compound, space group, system, functional, remark, net magnetization [μB/atom]
SnCuO2, C2/m, -3% biaxial strain in the (010) plane, HSE12, -, 0.00
NiVLa2O6, R-3, -, rMS-RPBEl, not the ground state, 0.30
MnSn2Se3S3, Cm, -, r2SCAN+rVV10, -, 0.33
NiCo3Ru, Imm2, -, DFT (r2SCAN), -, 0.00
SnMnTlKI6, R3, -, TASK, -, 0.50
Fe4Pd3Pt, I4/mmm, spins alternating (110) planes, DFT-PBEsol, -, 0.00
CuCo4Ta, F-43m, +4.5% biaxial strain in the (001) plane, DFT (LDA), -, 0.52
V2CoSi2, P4/mbm, -, PBEsol+SOC, -, 0.24
CrV2S4Se2, P3m1, -, DFT (LDA), doubtful: the smearing may have much effect on the result, 0.00
ZrCo5, F-43m, -, PBEsol+SOC, -, 1.08
Ni4Co2FeMn, Pmm2, -, revTPSS, -, 1.49
rutile VO2, -, -, DFT (LDA), -, 0.32
PdCo2Fe4Mn, I4/mmm, -, DFT (r2SCAN), -, 2.42
Au2UB2C, I4/mmm, -, DFT-PBEsol, -, 0.00
Al2RuCo3, Cm, on the lattice of Co3NiAl2, DFT (r2SCAN), -, 0.81
Zn2Ni9Fe, P4/mmm, -2% biaxial strain in the (001) plane, GAM, -, 0.61
CuMoFe2Pt4, P4/mmm, +0.75% biaxial strain in the (001) plane, hybrid DFT (HSE06), -, 0.95
MnMgF6, Fm-3m, spins parallel, optPBE-vdW, -, 0.38
Bi2NiV6, P-62m, on the lattice of Ti6NiBi2, DFT (r2SCAN), doubtful, 0.04
NaVS2, R3m, +1% uniaxial strain along [11-20], DFT (LDA), not the ground state, 0.50
Sc4PtCo2Ga, R-3m, -, DFT-PBEsol, -, 0.16
PtCoF6, R-3, -, DFT (r2SCAN), -, 0.38
TiAlO3, Pnma, +4.5% biaxial strain in the (001) plane, optB88-vdW, -, 0.20
Co6BGe2, P-62m, -, BLYP, -, 0.59